Calculated properties

non-SCC DFTB (tight binding) gives α-cristobalite SiO2 in P41212 a relative energy vs. the P6522 polymorph of -20.04 meV/atom.